Calculated properties

FeCr2V3(PO4)6 [P1] by HSE06 => calculated least direct gap 2.35 eV
Ti2NbFe5B2 [P4/mbm] by r2SCAN => absorption of a small sphere in water (400 to 700 nm) 7.8 μm²/μm³, absorption of a small sphere in water (700 to 1350 nm) 1.8 μm²/μm³
3R-NbS2 [R3m] by r2SCAN+rVV10 => electron effective mass 2.40 m_e
CuSbF5 [C2/c] by HSE06 => sizes of the largest moments within atomic spheres (Cu) 0.82 μB